1. Li6MnS4 [P4_2/nmc, no. 137]: r²SCAN net magnetic moment μ 0.00 μB per atom
2. CsRb2K2P4 [C2/m, no. 12]: r2SCAN+rVV10 net magnetic moment μ 0.00 μB per atom